Computed values

* zinc- and niobium-codoped wurtzite GaN, with 4.17% and 2.08% of cation sites occupied, respectively, fully relaxed, single Ga45Zn2NbN48 SQS: DFT-HSE06 (remark: not checked against measurements) a-axis length 3.195 Å, c-axis lattice constant 5.186 Å
* ZnInGaO4 (R3m), tantalum dopant on a gallium site, ordered model, q = +2: DFT-HSE06 (remark: its small supercell probably lowers the symmetry) on-site force constant of Ta along the softest direction 32.5 eV/Å², Ta self-force constant in the principal direction of intermediate stiffness 47.2 eV/Å², Ta self-force constant along the stiffest principal axis 47.2 eV/Å²
* cubic CeO2, carbon dopant on a cerium site: r2SCAN with HSE06 band edges E_ZPL (electron capture, initial charge +1) 2.78 eV, relaxation energy for electron capture in charge state +1 0.84 eV, average vibrational quantum for electron capture by a centre of charge +1 40 meV, Huang–Rhys factor S (lower bound, electron capture, q = +1) 21.1, classical electron capture barrier for charge state +1 1.12 eV, full width at half maximum of the emission band at 300 K for electron capture at charge +1 0.54 eV
* Mo(CO)4 adsorbed on Mo(110): RPBE//rev-vdW-DF2 (remark: the same calculation in rev-vdW-DF2 missed its lab check) formation energy relative to Mo(s), CH4(g), H2O(g) and H2(g) 5.83 eV
* CF4* dissociation to CF3* + F* at the (211) surface of iridium: harmonic transition-state theory on r2SCAN+rVV10//rev-vdW-DF2 (remark: the same calculation in rev-vdW-DF2 missed its lab check on barriers; the barrier may be too low, as DFT didn't follow the whole path) log10 of the forward rate coefficient in s⁻¹ at 200 °C -2.9, log10 of the forward rate coefficient in s⁻¹ at 300 °C 0.0, log10 of the forward rate coefficient in s⁻¹ at 400 °C 2.1, log10(k_rev/s⁻¹) at 300 °C, per site at unit coverages -10.1, log₁₀ of the surface reaction probability per collision from the gas phase at 300 °C -12.4
* butane adsorbed on bare Cu(111), not dissociated, surface concentration 1.14E14 cm-2: rev-vdW-DF2 (remark: the same calculation in r2SCAN+rVV10 missed its lab check) adsorption energy (negative if bound) -0.40 eV
* isolated neutral Ge–W atom pair, ΔE = E_pair − ΣE_atom, lowest electronic state identified: scalar-relativistic ωB97M-V (remark: not checked against measurements; lacks spin-orbit coupling, which matters here) interaction energy at a separation of 1.6 Å 10.30 eV, interaction energy at a separation of 1.8 Å 2.368 eV, interaction energy at a separation of 2 Å -0.900 eV, interaction energy at a separation of 2.2 Å -2.081 eV
* β-Si3N4(0001) termination carrying 6.0 NH2 + 6.0 NH per nm², surface Si atom (bonded to 3 N, and to Si of the adsorbate; 1.4 Å below the adsorbate-free surface's top heavy atom) beside reacted SiCl2 (turned into Cl2H2NSi (with NH2 from the slab, on Si)), surface coverage 0.67 nm⁻²: PBEsol ΔSCF on r2SCAN+rVV10 geometries (remark: its lab check passed, but had no case like this; other products may be lower) silicon 2p3/2 ionisation energy referred to the adsorbate-free surface's vacuum level after calibration against a single measured line 104.48 eV, ΔBE(Si 2p3/2) vs. the substrate peak -0.07 eV
* dissociation of adsorbed RhF4 into adsorbed RhF3 and an adsorbed F atom on Si-terminated MnP-type RhSi(011) (axes b < a < c): harmonic transition-state theory on RPBE//rev-vdW-DF2 (remark: the saddle is mainly another motion than the bond's breaking; further bonds break past the saddle) log10 of the forward rate coefficient in s⁻¹ at 200 °C 11.9, log10 of the forward rate coefficient in s⁻¹ at 300 °C 11.9, log10 of the forward rate coefficient in s⁻¹ at 400 °C 12.0, log10(k_rev/s⁻¹) at 300 °C, per site at unit coverages -2.0
* [Cr(C5H7O2)(H2O)4]²⁺ complex in water, octahedral, quartet, ligand bound by 2 carbonyl O; ligand, in any protonation state: acetylacetonate: B3LYP-D4/C-PCM with no outer waters highest ν_harm 3801 cm^-1
* electron-attachment-induced fragmentation of vapor-phase CBrI2 into CBrI⁻ and neutral I: PBE0-D3(BJ)//ωB97X-D3(BJ) (remark: not checked against measurements) minimum energy thermochemically required for the reaction at 0 K -0.15 eV
* 4H-SiC (P63mc), Mg on Si's site next to a vacancy of C, 4H polytype, charge +1, spin 1/2, on the hexagonal site of Si and the quasi-cubic site of C, about C1 symmetry: DFT-HSE06 integrated spin density summed over all C sites 0.90 electrons, integrated spin density summed over all Mg sites 0.06 electrons, integrated spin density summed over all Si sites 0.04 electrons
* bare Ru(0001) slab, intact adsorbed CF2, surface coverage 0.99 nm⁻²: r2SCAN on r2SCAN+rVV10 geometries WF after adsorption 5.29 eV
* an extra Mo atom in fluorosilicate glass (SiOF) with 7% F, charge +1, mean over cells: r2SCAN+rVV10 on r2SCAN geometries (remark: not checked against measurements; the glass is a bond-switching model) barrier for 10 Å migration out of its deepest site 0.66 eV
* reaction Al(C2H5)(acac)* → Al(acac)* + C2H5* on Al-terminated RuAl(100), acac: acetylacetonate: harmonic transition-state theory on optB88-vdW//rev-vdW-DF2 (remark: the same calculation in rev-vdW-DF2 missed its lab check on barriers) log10 of the forward rate coefficient in s⁻¹ at 200 °C -3.0, log10 of the forward rate coefficient in s⁻¹ at 300 °C -0.3, log10 of the forward rate coefficient in s⁻¹ at 400 °C 1.6, log10(k_rev/s⁻¹) at 300 °C, per site at unit coverages 4.6
* Mo lattice-matched in-plane to an Nb(110) substrate: r2SCAN+rVV10 misfit strain ε_m of the film, referenced to its own bcc (110) (tensile positive) 4.8 %
* single Ga atom on suspended single-layer GaS with one V_S in the top face: r2SCAN+rVV10 (remark: this method missed its lab check; may not be converged) E_b at the lowest-energy site, relative to the free atom (positive = bound) 2.13 eV, saddle-point energy for passing through, measured from the free-atom limit 0.58 eV, energy at the most stable site relative to bulk Ga 0.90 eV, E_f of the penetration transition state (μ_Ga = bulk Ga) 3.61 eV, energy at the global minimum site vs. adatom on the pristine sheet -1.36 eV, energy relative to an adatom on the pristine sheet at the transition state for passing through 1.36 eV
* amorphous Al2O3 surface with an OH density of 7.2 nm⁻², inhibitor layer of methoxytrimethylsilane (bound by SiMe3(OMe) + H* → SiC3H9* + CH4O), 1.11 nm² supercell: HSE06-D3(BJ)//r2SCAN+rVV10 (remark: r2SCAN+rVV10 missed its lab check on layers' densities and losses; one patch of a glass that a learned potential made; sensitive to the site; the slab has a lower form; this layer may not form) reaction energy per molecule for raising the grafting density from 0 to 0.9 nm⁻² -0.68 eV, reaction energy per molecule for raising the grafting density from 0.9 to 1.8 nm⁻² -0.70 eV, reaction energy per molecule for raising the grafting density from 1.8 to 2.7 nm⁻² -0.55 eV, reaction energy per molecule for raising the grafting density from 2.7 to 3.6 nm⁻² 0.17 eV
* H atom transfer from adsorbed SiHCl3 to the Si-terminated NiSi2(111) surface, leaving SiCl3*: rev-vdW-DF2 (remark: this method missed its lab check) forward activation barrier from the adsorbed reactant 0.51 eV, E_TS − E(gas-phase reactant) 0.12 eV
* Ti2CN (I41/amd), cobalt dopant on a carbon site, alloy with ordered site occupancies: DFT-r2SCAN (remark: not checked against measurements) Co impurity formation energy, referenced to bulk Co and diamond 4.58 eV
* a 5-atom Bi cluster on monolayer MoS2, unreacted with the surface: rev-vdW-DF2 (remark: the same calculation in r2SCAN+rVV10 missed its lab check) energy of the heaped or upright form less the flat-lying form -0.87 eV
* adsorbate-free Pt(111), one impact of a neutral 14.3 eV Xe atom, angle to normal: 45°, impact parameters: 1.69 Å and 0.41 Å (two top-layer Pt atoms), slab temperature: 0 K, time: at max. force on projectile: RPBE on r2SCAN geometries (remark: not checked against measurements; one trajectory, not a mean) potential energy change ΔE_pot from the resting slab and far-off projectile 4.55 eV
* reaction Al(N(CH3)2)* + H* → Al* + HN(CH3)2* on Al-terminated Al3Ta(110): r2SCAN+rVV10//rev-vdW-DF2 (remark: this method puts whole depositions too far uphill) reaction energy for separately adsorbed reactants and products -0.38 eV
* isolated slab with 5 metal-atom layers built from bulk ferroelectric Pca21 Hf0.5Zr0.5O2 in the (111) orientation, polar axis c, Hf and Zr in alternate planes, with 1 × (O replaced by N on the positive face and O replaced by F on the negative face) per 45 Å² cell: LDA on r2SCAN+rVV10 geometries (remark: not checked against measurements) surface energy (mean of both faces, relative to the crystal and free HF and NH3 and H2O at 0 K) 1.6 J/m², energy relative to the bulk monoclinic (P21/c) phase and free HF and NH3 and H2O at 0 K 495.9 meV per cation, E_rel of the parent crystal (reference: bulk monoclinic P21/c) 43.3 meV per cation, energy change from the bare film (per pair of charges put on the faces, taking up HF and NH3 and giving off H2O, negative if favorable) 0.041 eV, vacuum level difference between the polar faces (positive minus negative) -0.27 eV
* electron-attachment-induced fragmentation of vapor-phase RhF2(NH2) into RhF(NH2)⁻ and neutral F: r2SCAN-D4//ωB97X-D3(BJ) (remark: not checked against measurements; a ground state's spin is unsure) minimum energy thermochemically required for the reaction at 0 K 1.91 eV
* Cl⁻ + CCl2Br⁺ ion-pair channel of gas-phase CCl3Br under electron impact: ωB97M-V//ωB97X-D3(BJ) (remark: not checked against measurements) minimum energy thermochemically required for the reaction at 0 K 7.25 eV
* isolated neutral Rh–Pt atom pair, lowest state found, E_int/V_nn, with V_nn the nuclear repulsion energy: scalar-relativistic r2SCAN (remark: not checked against measurements; lacks spin-orbit coupling, which matters here) φ(r = 1.8 Å) 5.07e-05, φ(r = 2 Å) -8.84e-05, φ(r = 2.2 Å) -0.000139
* amorphous InGaZnO_x (In/Ga/Zn molar ratio 2/1/3), O atom (bonded to 1 In, 1 Ga and 2 Zn; 3.90 Å from the defect) at interstitial H (charge -1; as a hydroxyl; nearest metals In at 2.5 Å, Zn at 2.7 Å, In at 2.8 Å, In at 2.8 Å and In at 3.1 Å): HSE06 on r2SCAN geometries (remark: such values missed their lab check; a learned potential made the glass; it may ionize in a larger cell; metals trap two of the electrons, and in HSE06 such forms are almost never as stable as charge +1; includes a lasting rearrangement of the glass) ¹⁷O quadrupole coupling constant (C_Q) 4.60 MHz
* cubic BAs (F-43m), oxygen interstitial defect, neutral charge state: r2SCAN + T-matrix and Boltzmann transport (remark: this method missed its lab check; rough, as an atom is too loosely held to be harmonic) defect concentration n_d that lowers κ_L by 10% at 300 K 9.2e+17 cm⁻³, defect concentration n_d that lowers κ_L by 50% at 300 K 9.8e+18 cm⁻³
* gas-phase reaction AlH(CH3)F → Al(CH3) + HF: rev-vdW-DF2//PBE0-D3(BJ) (remark: not checked against measurements) reaction enthalpy at 298 K 289.4 kJ mol⁻¹
* P42/nmc-phase Hf0.5Zr0.5O2 whose cation sites are 6.25% La and whose O sites are 1.56% vacant, the vacancies compensating the dopant, epitaxially strained to the (111) plane of the polar phase at -2% biaxial strain, in its own lowest-energy orientation, single Hf15Zr15La2O63 SQS: DFT (LDA) (remark: not checked against measurements; the tetragonal cell is distorted, and is tetragonal only on average) short lattice constant of the pseudocubic cell 5.055 Å, middle pseudocubic lattice parameter 5.059 Å, length of the longest pseudocubic cell edge 5.165 Å
* H atom transfer from adsorbed SiH2Br2 to the Si-terminated TaSi2(10-12) surface, leaving SiHBr2*: harmonic transition-state theory on RPBE//rev-vdW-DF2 (remark: it probably has a faster way to split) log10 of the forward rate coefficient in s⁻¹ at 200 °C 13.0, log10 of the forward rate coefficient in s⁻¹ at 300 °C 13.0, log10 of the forward rate coefficient in s⁻¹ at 400 °C 13.1, log10(k_rev/s⁻¹) at 300 °C, per site at unit coverages 10.1, log₁₀ of the surface reaction probability per collision from the gas phase at 300 °C -4.0